{"formula": "TiS", "sg": "Pnma", "case": "on the lattice of TiSe", "xc": "MACE-MPA-0 (machine-learned potential)", "largest normal-mode wavenumber at the simulation cell's Brillouin-zone center [cm^-1]": 242.9}